Simulation summary

GaIn₄P₄As [R3m, #160] by r²SCAN -> directionally averaged hole effective mass (harmonic mean) 0.166 m0
Na₂CoGaO₄ [C2/m, #12], [010] axis strained uniaxially by +2.4% by r²SCAN (remark: without LO-TO splitting) -> highest-frequency Γ mode without LO–TO splitting 585 cm⁻¹
Ge4Si3 [R3m], -3.6% biaxial strain in the (0001) plane, other dimensions held by PBEsol -> ⟨dNN⟩ 2.341 angstrom, d_min(Ge–first shell) 2.337 angstrom, maximum first-shell bond length around germanium 2.413 angstrom
Al2AsSb [P-4m2], on the lattice of Ga2AsSb by PBE -> computed E_gap 0.69 eV
CoAl₇ [Pmmm, #47], +1.5% biaxial strain in (001), no Poisson relaxation by LDA -> computed E_gap 0.00 eV
GaSn [Imm2, #44], (001) biaxial strain, ε = +2% by r²SCAN -> density of electronic states g(E) within roughly 0.2 eV on either side of the Fermi level 0.470 states/eV per atom
C (carbon), isolated sheet by r²SCAN (remark: doubtful) -> work function 4.27 eV
Ru₂CuAl₆ [C2/m, #12], under 2.5 GPa pressure by PBE -> maximum first-shell bond length around ruthenium 3.207 angstrom, volume strain εV -1.712 %
Cd3Sn2MgO6 [P4mm] by LDA+U -> mean atomic volume 15.2 Å³/atom
Sn8Ge7C [F-43m] by PET-OMat-S (machine-learned potential) -> Hill shear modulus 26.92 GPa, Young's modulus (Voigt–Reuss–Hill average) 68.37 GPa, C11 73.51 GPa, C12 37.48 GPa, C44 35.25 GPa
Co8GeSi7 [Pm] by PBE -> computed E_gap 0.00 eV
monoclinic caustic soda [P2₁/m, #11], (001) biaxial strain, ε = -2% by r²SCAN -> elastic strain energy 3.088 meV atom⁻¹, mean biaxial stress (tension positive) -2.486 GPa
Ca₂TiFeO₆ [P4/mmm, #123] by PET-OMat-S (machine-learned potential) -> C44 85.80 GPa, polycrystalline Poisson's ratio ν (Hill average) 0.254, longitudinal wave speed cL in a polycrystal 8.218 km/s, vt (polycrystal) 4.721 km/s, elastic Debye temperature θD 691.5 K
Cu₂CdSnO₄ [P3̄m1, #164], (112̄0) biaxial strain, ε = -0.8% by LDA -> elastic strain energy 1.239 meV atom⁻¹, mean biaxial stress (tension positive) -1.638 GPa
Co₂ZrSn₂ [I4/mmm, #139] by AM05 (remark: doubtful: it includes the strain energy of another functional's geometry) -> E_form -0.07 eV atom⁻¹
AlVTe₄, isolated sheet by HSE06 (remark: not the ground state) -> net spin moment 0.15 μB per atom